r2SCAN+rVV10 run on WTeSe₃Br [P-1] finished: ΔEf = -0.35 eV per atom
r2SCAN meta-GGA run on SbAsO4 [P21/c] finished: ΔEf = -1.32 eV per atom